Crystal & Space group & Case & Functional & Remark & Result \\
\hline
the reaction cyclo[CH(SiCl3)CHCHCHCH]* → (Cp)* + SiCl3* on Si-terminated C54-TiSi2(111) & - & - & harmonic transition-state theory on r²SCAN+rVV10//rev-vdW-DF2 & the same calculation in rev-vdW-DF2 missed its lab check on barriers; the surface itself rearranges; a lower path, on which other bonds change too, may exist & log10 of the backward rate constant in s⁻¹ (300 °C, per site at unit coverages) -3.1 \\
gaseous SiMe3(NC4H8) & - & name: trimethyl(pyrrolidino)silane & B2GP-PLYP-D3(BJ)//ωB97X-D3(BJ) & not checked against measurements & vertical ionization energy 7.97 eV; adiabatic ionization energy 7.26 eV \\
Mo(NH2)(CO)4 adsorbed on Mo/N-terminated β-Mo2N(001) & - & - & RPBE//rev-vdW-DF2 & the same calculation in rev-vdW-DF2 missed its lab check & formation energy (against Mo(s), CH4(g), H2O(g), NH3(g) and H2(g)) 6.30 eV \\
layered hexagonal AlN (layers constrained to be planar) co-doped with 4.17% Ca on the cation sublattice and 4.17% O on the anion sublattice & - & stress-free, one quasi-random Al46Ca2N46O2 cell & r²SCAN+rVV10 & - & mean Bader charge of Al 2.52 e; mean Bader charge of Ca 1.40 e; mean Bader charge of N -2.51 e; mean Bader charge of O -1.74 e \\
calcium monosilicide & Cmcm, orthorhombic & N_i center & RPBE + defect scattering theory & not checked against measurements & residual resistivity in the dilute limit (averaged over directions) 37.5 μΩ cm per at.% \\
three-step Ru(acac)3/Al(CH3)3/H2 thermal ALD process for RuAl on Al-terminated RuAl(100) & - & doses: 10 Pa for 2 s then 100 Pa for 10 s then 100 Pa for 10 s, with 5 s purges, acac: acetylacetonate & a mean-field microkinetic model on optB88-vdW//rev-vdW-DF2 (worse than guessing on published processes) & this model missed its lab check; the model has no sink for the precursor's carbon, so any that stays limits growth; saturation is unsure, as dense layers rebuild the surface; no growth of RuAl, with solid C favoured; that may be false, as this functional puts deposition too far uphill & net Al growth per cycle (100 °C) 0.00 atoms/nm²; net Ru growth per cycle (100 °C) 0.00 atoms/nm² \\
InGaZnO4 in a low-density amorphous state at 4.75 g/cm³ & - & O atom (bonded to 2 In and 1 Zn at 1.94 to 2.10 Å), defect-free, quenched sample 7 & LAK on r²SCAN geometries & such values missed their lab check; a learned potential made the glass & quadrupole coupling C_Q of ¹⁷O 3.86 MHz \\
the gas-phase reaction SnH3(NEtMe) → SnH2 + HNEtMe & - & - & transition-state theory on r²SCAN-D4//PBE0-D3(BJ) & not checked against measurements & log10 of the high-pressure rate constant in s⁻¹ (200 °C) -4.7; log10 of the high-pressure rate constant in s⁻¹ (300 °C) -1.6; log10 of the high-pressure rate constant in s⁻¹ (400 °C) 0.6 \\